1. β-Ga2O3, +2% biaxial strain in the (001) plane, other dimensions held: r²SCAN mean distance to the nearest neighbour 1.879 Å, shortest distance from O to its first shell of neighbours 1.846 Å, longest distance from O to its first shell of neighbours 2.112 Å
2. half-Heusler ZrCoAs: r²SCAN (remark: without LO-TO splitting) highest zone-center phonon 253 cm⁻¹
3. Al3GaC2O2 (Fmm2), +1.6% uniaxial strain along [010]: r²SCAN (remark: without LO-TO splitting) highest zone-center phonon 825 cm⁻¹
4. PbSi6C7 (R3m): GGA-PBEsol (remark: without LO-TO splitting) highest zone-center phonon 937 cm⁻¹
5. ScTa2Al4 (I4/mmm): SevenNet-0 (machine-learned potential) shear modulus (Hill average) 25.72 GPa, Young's modulus (Hill average) 71.98 GPa, elastic constant C11 162.6 GPa, elastic constant C12 118.9 GPa, elastic constant C13 95.40 GPa, elastic constant C33 138.2 GPa
6. Hg2SeTe (I-42d): r²SCAN (remark: doubtful: two programs disagree under PBEsol) volume 32.4 Å³ per atom
7. Ag2Cu2TiTe4 (I-42m), +1.5% biaxial strain in the (001) plane: WC calculated band gap 0.99 eV
8. Zn5S4Te (P3m1), -2% uniaxial strain along [1-100]: HSE lattice constant a 3.885 Å, lattice constant c 32.39 Å, density 4.508 g/cm³, mean distance to the nearest neighbour 2.371 Å, shortest distance from Te to its first shell of neighbours 2.545 Å, longest distance from Te to its first shell of neighbours 2.650 Å